Simulation summary

Compound & Space group & System & Theory & Remark & Result \\
\hline
(001) Ba2P surface & Fd-3m & 13.1 Å thick film & HISS & - & workfunction 2.27 eV \\
Bi2Sb4S2Te7 & P3m1 & substitutional Cl on the Te site (ClTe) (site 5 of 7), 1 out of 21 & r2SCAN+D3(BJ) & doubtful: the cells may differ in a second way, such as a distortion that only some of them made, so their differences needn't come from the stated change & substitution energy E_sub -0.70 eV \\
PoSe3 & Im-3m & substitutional Ag on the Po site (AgPo), 1 out of 16 & DFT-PBEsol & doubtful: the k-mesh, or the interpolation on it, may be too coarse & DOS within ~0.4 eV of EF 0.420 states/eV per atom \\
Ni2SnAs & Pmmn & - & DFT (LDA) & - & DOS within ~0.2 eV of EF 0.547 states/eV per atom \\
MgCdZn2O4 & Pmm2 & neutral Mg vacancy (VMg), 32-atom supercell, referenced to the pure elements & DFT-PBEsol & - & formation energy 8.12 eV \\
(010) Ag2CdSiS3Se surface & Cm & 15.7 Å thick film & MS0 & - & ionization potential 6.03 eV \\
(010) ordered InP0.4Sb0.6 surface & Immm & 11.5 Å thick film & DFT (LDA) & - & DOS within ~0.2 eV of EF 0.397 states/eV per atom \\
Sr3Al2Ge4 & C2/m & - & vdW-DF-cx & doubtful: it includes the strain energy of another functional's geometry & heat of formation -0.63 eV atom⁻¹ \\